* monoclinic Au3F8 (space group P21/c, monoclinic): r²SCAN+rVV10 intralayer hole effective mass 17 mₑ, density-of-states mass md* for holes 12 mₑ, effective DOS Nv (T = 300 K) 1e+21 cm^-3, valence-band separation Ev1 − Ev2 within the VBM spin channel 0.00 eV, ΔE to VB top of opposite spin 0.22 eV
* rhombohedral Nb2Fe3Ge (space group R-3m, rhombohedral): r2SCAN 4p orbital population per Ge atom (occupied states) 3.1, mean energy of the filled germanium 4p states measured from the Fermi level -4.24 eV
* monoclinic Al(HPO4)(H2PO4)·H2O (space group P21/c, monoclinic): HSE06 calculated energy gap 7.74 eV
* C18H18N8Pd (space group P-1): r²SCAN+rVV10 band gap pressure coefficient -59.9 meV/GPa, calculated dE_g/d ln V 0.79 eV, calculated dE_g^dir/d ln V 0.79 eV, B 13.1 GPa
* Ba2Cu3GaSn4 (space group P-4m2): r2SCAN real permittivity ε′ at 633 nm 0.86, imaginary part of the dielectric constant at a wavelength of 633 nm 15
* C18H18AuN6NaO2S6 (space group P-1): r²SCAN+rVV10 C44 9.6 GPa, C55 8.4 GPa, C66 4.1 GPa, C14 -2.3 GPa, C15 1.3 GPa, C16 -0.9 GPa
* rhombohedral SrMg2Au2Ge2 (space group R-3m, rhombohedral): r2SCAN elastic shear modulus 39.4 GPa, tensile modulus 98.7 GPa, Poisson ratio (ν) 0.25, density 7.34 g cm⁻³, B 63.9 GPa, universal anisotropy factor AU 0.50
* NaCa2NpO6 (space group R3): r2SCAN 6d orbital population per Np atom (occupied states) 1.8, mean energy of the filled neptunium 6d states measured from the valence band edge -3.01 eV, 5f orbital population per Np atom (occupied states) 3.5, mean energy of the filled neptunium 5f states measured from the valence band edge -1.76 eV, 2p orbital population per O atom (occupied states) 4.8, mean energy of the filled oxygen 2p states measured from the valence band edge -1.68 eV
* trigonal Tl3Cd2MnCl9 (space group P-3m1, trigonal): HSE06 calculated energy gap 3.17 eV
* Mg3Au2 (space group P-3m1): r2SCAN unscreened free-carrier plasma energy ħω_p 6.51 eV, minimum unscreened plasma energy over polarizations 5.99 eV, energy of the lowest plasmon mode 8.80 eV, negative of the ratio of the real to the imaginary part of the permittivity at 633 nm 0.24, solar absorptance at zero transmittance 31 %, daylight transmission at 10 nm thickness 21 %
* orthorhombic NbVMn (space group Amm2, orthorhombic): r2SCAN highest spin moment in any atom-centred sphere 2.49 μB, energy of the lowest competing magnetic order relative to the lowest altermagnetic order -74 meV per magnetic atom
* orthorhombic FeRh5Ga6 (space group Immm, orthorhombic): r2SCAN 4p orbital population per Ga atom (occupied states) 2.1, mean energy of the filled gallium 4p states measured from the Fermi level -4.66 eV
* monoclinic C10H14ClN3O2 (space group Cc, monoclinic): r²SCAN+rVV10 Cl-site Vzz -2.95 ×10²¹ V/m², electric field gradient asymmetry η at the chlorine nucleus 0.57, Cl quadrupolar coupling magnitude 5.83 MHz, highest-frequency Cl NQR line 3.07 MHz
* hexagonal BaTe (barium telluride) (space group P63/mmc, hexagonal): r²SCAN+rVV10 me* (DOS) 1.2 mₑ, conduction band effective density of states Nc at 300 K 3.5e+19 cm^-3, energy separation to the next conduction band 1.71 eV, hole mass 0.39 mₑ, density-of-states mass md* for holes 0.65 mₑ, effective DOS Nv (T = 300 K) 1.3e+19 cm^-3
* Cs2Pd2UTe4 (space group C2/m): r²SCAN+rVV10 N(EF) including spin-orbit coupling 0.36 per eV per atom
* orthorhombic U2CoC2H (space group Immm, orthorhombic): r2SCAN site-resolved magnetic moment (U) 1.29 μB, site-resolved magnetic moment (Co) -1.05 μB, site-resolved magnetic moment (C) -0.10 μB